The (10-10) face of Ru2B3 (ruthenium boride) (P6_3/mmc) was studied in r2SCAN meta-GGA, where its work function equals 5.02 eV. Within r2SCAN meta-GGA, a Zr6O2N(10-10) slab (P-31m) is found to have a work function of 2.93 eV. Within r2SCAN meta-GGA, the (131) face of Hf5NbN6 (hafnium niobium nitride) (C2/m) is found to have a work function of 2.19 eV. The (100) surface of Mg2Rh3Al (Cmmm) was studied in r2SCAN meta-GGA, where its work function equals 4.44 eV. The (310) surface of Y3SnC (Pm-3m) was studied in r2SCAN+rVV10, where its work function equals 3.02 eV. Within r2SCAN meta-GGA, an omega-phase Zr(11-22) slab is found to have a work function of 3.66 eV. In the lab, Zr (P63/mmc) shows a work function of 4.09 eV. The (0001) face of Ti3Tc2Pd intermetallic (P-3m1) was studied in r2SCAN meta-GGA, where its work function equals 4.01 eV. The (211) face of ThPt2Zn4 intermetallic (P4_2/mnm) was studied in r2SCAN meta-GGA, where its work function equals 4.08 eV. a C49-TiSi2(021) slab was studied in r2SCAN meta-GGA, where its work function equals 4.85 eV. Measurements on TiSi2 (Fddd) find a work function of 3.95 eV. The (0001) face of Ti5CuBi3 intermetallic (P6_3/mcm) was studied in r2SCAN+rVV10, where its work function equals 3.54 eV. The (151) face of ZrRh intermetallic (Cmcm) was studied in r2SCAN meta-GGA, where its work function equals 3.84 eV. Within r2SCAN meta-GGA, the (021) face of Li3Sr2Ge5 (lithium strontium germanide) (Ibam) is found to have a work function of 3.35 eV. The (102) face of UCrC2 (uranium chromium carbide) (Pnma) was studied in r2SCAN meta-GGA, where its work function equals 3.09 eV. Within r2SCAN meta-GGA, the (112) face of Ni4AuAl3 intermetallic (P4/mmm) (no spin) is found to have a work function of 4.90 eV. Within r2SCAN meta-GGA, a CuAu II(001) slab is found to have a work function of 4.90 eV. Within r2SCAN meta-GGA, a V5GeSi2(115) slab (Fmmm) is found to have a work function of 4.14 eV. The (201) face of Zr6Pb2O (zirconium lead oxide) (P4/mnc) was studied in r2SCAN meta-GGA, where its work function equals 3.60 eV. Within r2SCAN meta-GGA, a Fe4CoSiB2(001) slab (I4/mcm) is found to have a work function of 4.59 eV. Within r2SCAN+rVV10, the (210) face of Bi12GaO20 (bismuth gallium oxide) (I23) is found to have a work function of 5.38 eV. The (213) face of V3Mn2Ru intermetallic (P4/mmm) was studied in r2SCAN meta-GGA, where its work function equals 3.95 eV. Within r2SCAN meta-GGA, the (001) face of RhAlSi (rhodium aluminum silicide) (P2_1/m) is found to have a work function of 3.81 eV. The (110) surface of τ-MnAl (P4/mmm) was studied in r2SCAN meta-GGA, where its work function equals 4.56 eV. Within r2SCAN meta-GGA, the (310) face of Nb4CuSi (niobium copper silicide) (P4/mcc) is found to have a work function of 3.81 eV. The (001) surface of GdMg2Cu (Cmcm) was studied in r2SCAN meta-GGA, where its work function equals 3.37 eV. Within r2SCAN meta-GGA, the (110) face of Mo4Cr3 intermetallic (I4/mmm) (no spin) is found to have a work function of 4.57 eV. Within r2SCAN meta-GGA, the (120) face of Cd3GaO4 (cadmium gallium oxide) (Pmn2_1) is found to have a work function of 3.62 eV. The (103) face of La3BiO2 (lanthanum bismuth oxide) (I4/mmm) was studied in r2SCAN meta-GGA, where its work function equals 2.60 eV. Within r2SCAN meta-GGA, the (11-20) face of PdPtBi2 intermetallic (P-3m1) is found to have a work function of 4.38 eV. Within r2SCAN meta-GGA, the (103) face of BaPtAuSn2 intermetallic (P4/nmm) is found to have a work function of 3.63 eV. The (103) face of WGe2 (tungsten germanide) (Pnma) was studied in RPBE, where its work function equals 4.41 eV. The (103) face of Pd2Ag intermetallic (I4/mmm) was studied in r2SCAN meta-GGA, where its work function equals 5.01 eV. The (110) face of NiRhP (nickel rhodium phosphide) (P4/nmm) (no spin) was studied in r2SCAN meta-GGA, where its work function equals 4.79 eV.